First-principles data

Task: estimate the r²SCAN result for Mn_i migration in gallium monoarsenide (path: the lowest for long-range travel, charge +2) (remark: this method missed its lab check).
Answer: E_m(ΔV/V_0 = -1.5%, hydrostatic strain) 0.730 eV, E_m(ΔV/V_0 = +1.5%, hydrostatic strain) 0.679 eV, E_m at -2% biaxial (001) in-plane strain, most favourable orientation 0.740 eV, E_m at +2% biaxial (001) in-plane strain, most favourable orientation 0.663 eV, migration energy at -1% strain under uniaxial stress along [110], most favorable orientation 0.705 eV and migration energy at +1% strain under uniaxial stress along [110], most favorable orientation 0.688 eV

Q: What does r²SCAN give for B_i migration in elemental silicon (path: the lowest for long-range travel, charge +1) (remark: a rival form or path lies close; this method missed its lab check)?
A: The E_m(ΔV/V_0 = -1.5%, hydrostatic strain) is 0.894 eV, the E_m(ΔV/V_0 = +1.5%, hydrostatic strain) is 0.608 eV, the E_m at -2% biaxial (001) in-plane strain, most favourable orientation is 0.969 eV, the E_m at +2% biaxial (001) in-plane strain, most favourable orientation is 0.487 eV, the migration energy at -1% strain under uniaxial stress along [110], most favorable orientation is 0.787 eV and the migration energy at +1% strain under uniaxial stress along [110], most favorable orientation is 0.661 eV.

Q: What does r²SCAN give for Be_i migration in 4H-carborundum in P63mc, #186 (path: the lowest for long-range travel within one plane, charge +2) (remark: not checked against measurements)?
A: The E_m(ΔV/V_0 = -1.5%, hydrostatic strain) is 1.991 eV, the E_m(ΔV/V_0 = +1.5%, hydrostatic strain) is 1.879 eV, the diffusion barrier at -2% equibiaxial strain in the (001) plane is 1.989 eV, the diffusion barrier at +2% equibiaxial strain in the (001) plane is 1.904 eV, the migration energy at -1% strain under uniaxial stress along [100], most favorable orientation is 1.938 eV and the migration energy at +1% strain under uniaxial stress along [100], most favorable orientation is 1.917 eV.

Task: estimate the r²SCAN result for La_i migration in orthorhombic disilicon dinitride oxide in Cmc21, #36 (path: the lowest for long-range travel along one line, charge +3) (remark: not checked against measurements).
Answer: E_m(ΔV/V_0 = -1.5%, hydrostatic strain) 1.632 eV, E_m(ΔV/V_0 = +1.5%, hydrostatic strain) 1.623 eV, diffusion barrier at -2% equibiaxial strain in the (001) plane 1.689 eV, diffusion barrier at +2% equibiaxial strain in the (001) plane 1.553 eV, diffusion barrier under uniaxial [100] loading, strain -1% 1.618 eV and diffusion barrier under uniaxial [100] loading, strain +1% 1.649 eV

Task: estimate the GGA-PBEsol result for diffusion of the Si_Ta-Va_Ta complex in θ-tantalum(III) nitride (path: the lowest for long-range travel within one plane) (remark: not checked against measurements).
Answer: E_m(ΔV/V_0 = -1.5%, hydrostatic strain) 3.733 eV, E_m(ΔV/V_0 = +1.5%, hydrostatic strain) 3.490 eV, diffusion barrier at -2% equibiaxial strain in the (001) plane 3.875 eV, diffusion barrier at +2% equibiaxial strain in the (001) plane 3.216 eV, migration energy at -1% strain under uniaxial stress along [100], most favorable orientation 3.596 eV and migration energy at +1% strain under uniaxial stress along [100], most favorable orientation 3.526 eV

Q: What does r²SCAN give for N migration by the interstitial mechanism in HfZrO4 in Pc (an ordered alloy, path: the lowest for long-range travel along one line, charge -3) (remark: a rival form or path lies close; not checked against measurements)?
A: The E_m(ΔV/V_0 = -1.5%, hydrostatic strain) is 1.207 eV, the E_m(ΔV/V_0 = +1.5%, hydrostatic strain) is 1.332 eV, the diffusion barrier at +2% equibiaxial strain in the (001) plane is 1.609 eV, the diffusion barrier under uniaxial [100] loading, strain -1% is 1.195 eV and the diffusion barrier under uniaxial [100] loading, strain +1% is 1.347 eV.

Q: What does r²SCAN give for Co_i migration in monoclinic indium gallium zinc oxide in P2/m, #10 (with its cations ordered, path: the lowest for long-range travel along one line, charge +2) (remark: a rival form or path lies close; the supercell may bias an open shell's anisotropy; not checked against measurements)?
A: The E_m(ΔV/V_0 = -1.5%, hydrostatic strain) is 0.251 eV, the E_m(ΔV/V_0 = +1.5%, hydrostatic strain) is 0.285 eV, the diffusion barrier at -2% equibiaxial strain in the (001) plane is 0.425 eV, the diffusion barrier at +2% equibiaxial strain in the (001) plane is 0.130 eV, the diffusion barrier under uniaxial [100] loading, strain -1% is 0.320 eV and the diffusion barrier under uniaxial [100] loading, strain +1% is 0.222 eV.

Q: What does r²SCAN give for Hf migration by the vacancy mechanism in wurtzite AlN in P63mc (path: the lowest for long-range travel, on Al's site, paired with a vacancy of Al, charge -2) (remark: a rival form or path lies close; not checked against measurements)?
A: The E_m(ΔV/V_0 = -1.5%, hydrostatic strain) is 3.068 eV, the E_m(ΔV/V_0 = +1.5%, hydrostatic strain) is 2.938 eV, the diffusion barrier at -2% equibiaxial strain in the (001) plane is 2.776 eV, the diffusion barrier at +2% equibiaxial strain in the (001) plane is 3.085 eV, the migration energy at -1% strain under uniaxial stress along [100], most favorable orientation is 2.964 eV and the migration energy at +1% strain under uniaxial stress along [100], most favorable orientation is 3.024 eV.